Simulation summary

r2SCAN meta-GGA run on NASICON-type Na4Zr2Ge3O12 finished: Ge–O nearest-neighbor distance = 1.75 Å, Zr–O nearest-neighbor distance = 2.04 Å, Na–O nearest-neighbor distance = 2.42 Å
r2SCAN meta-GGA run on K2Ag2SiS4 [Fddd] finished: VBM-referenced center of mass of the occupied S 3p partial DOS = -2.40 eV
r2SCAN meta-GGA run on Ca2Cu3AuGa4 [P-4m2] finished: elastic shear modulus = 30.3 GPa, elastic modulus = 80.8 GPa, Poisson's coefficient ν = 0.33, density ρ = 6.87 g/cm^3, bulk modulus of elasticity = 79.3 GPa, universal anisotropy index A^U = 0.26
r2SCAN+rVV10 run on C10H14O3 [P21] finished: elastic shear modulus = 5.3 GPa, elastic modulus = 13.9 GPa, Poisson's coefficient ν = 0.31, density ρ = 1.40 g/cm^3, bulk modulus of elasticity = 11.8 GPa, universal anisotropy index A^U = 2.4